First-principles data

Compound, Space group, Case, Method, Remark, Result, experimental value
Mg2Zn2S3Se, Pm, "neutral S vacancy (site 3 of 3), 32-atom cell, from the pure elements", DFT-HSE06, doubtful: it includes the strain energy of another functional's geometry, formation energy 4.1 eV, -
SnGe3Si6, Imm2, "neutral Ge vacancy (site 3 of 3), 30-atom cell", DFT-r2SCAN, doubtful: a label or description may not fit the structure that was computed, mean outward shift of the defect site's first shell of neighbours -0.485 Å, -
Zn3Mo2O9, P21/m, -, B1WC, -, theoretical widest gap near the Fermi level 4.379 eV; theoretical gap between filled and empty levels 4.379 eV, -
Sn2PtS6, C2/m, "sheet, 1 layer", r2SCAN+D3(BJ), -, electron effective mass 0.75 m_e, -
BaPb2Br3I3, P-6, -, DFT-PBEsol, -, bulk modulus 36 GPa, -
Ta2TiC3, P-3m1, "N substituting for C (site 4 of 4), 1 in 24", HSE12, -, density of states within about 0.4 eV of the Fermi level 0.213 states/eV per atom, -
NaAcPo2(11-20) slab, R-3m, 4.8 Å thick film, DFT-HSE06, -, ionization potential 5.3 eV, -
NaSr2O6At, Fm-3m, -, DFT-r2SCAN, -, volume 14 Å³/atom, -
MgPt2Zn2Ga2, R-3m, "Ni(Pt), substitution level 1/8", DFT-r2SCAN, -, density of states within about 0.4 eV of the Fermi level 0.258 states/eV per atom, -
chalcopyrite ZnSnAs2, I-42d, "Se substituting for Zn, 1 in 10", DFT-HSE06, doubtful: it includes the strain energy of another functional's geometry, substitution energy 2.7 eV, -
InBiO4, P2/c, "N(O) (next to 2 Bi and 1 In), substitution level 1/16", DFT-PBEsol, -, net spin moment of the cell 1.074 μB; largest spin moment on one atom 0.774 μB, -
Hg7Se3Te4, Cm, "Ag(Hg) (site 6 of 7), substitution level 1/21", DFT-HSE06, -, theoretical gap between filled and empty levels 0.000 eV, -
tistarite (titanium(III) oxide), -, -, DFT (LDA), doubtful: it includes the strain energy of another functional's geometry, formation energy -3.3 eV/atom, formation enthalpy = -1521.6 kJ/mol (298 K)
HfFeRhIn, F-43m, "Hf(Fe)×, 32-atom supercell, elemental reference states", PET-OMat-S (machine-learned potential), -, formation energy 1.4 eV, -
silica (SiO2), P6322, "Cu(Si), substitution level 1/12", DFT-HSE06, -, lattice constant a 5.060 Å; lattice constant c 8.649 Å; mean distance from the doped site to its 4 nearest neighbours 1.787 Å; change in volume per atom 0.345 %, -
Pb2Sn4S3Se3(10-10) slab, P-3m1, 10.8 Å thick film, DFT (LDA), -, electron affinity 4.5 eV, -
Hf4MoPd, P4/mmm, -, r2SCAN+SOC, -, density of states within about 0.4 eV of the Fermi level 1.137 states/eV per atom, -
ZrTi3Ni4Ge4, P-43m, -, r2SCAN+rVV10, -, electron effective mass 0.87 m_e, -
TiMoS2Se2, Pm, "V(S)× (site 2 of 4), 24-atom supercell, elemental reference states", r2SCAN+rVV10, -, formation energy 3.8 eV, -
PtNb2Se6, C2/m, -, DFT-r2SCAN, -, density of states within about 0.4 eV of the Fermi level 0.181 states/eV per atom, -
Hf3N(11-20) slab, R-3c, 11.0 Å thick film, DFT-HSE06, -, work function 3.3 eV, -
PdAgS4(010) slab, P2/c, 11.6 Å thick film, DFT-PBEsol, -, surface energy 0.2 J/m2, -
BiTeSe4, P-1, "2D sheet, N = 3 layers", rVV10, -, cleavage energy 0.5 J/m2, -
Li9MgCo2O3, P-3m1, -, DFT-PBEsol, -, magnetic moment 0.2 μB/atom, -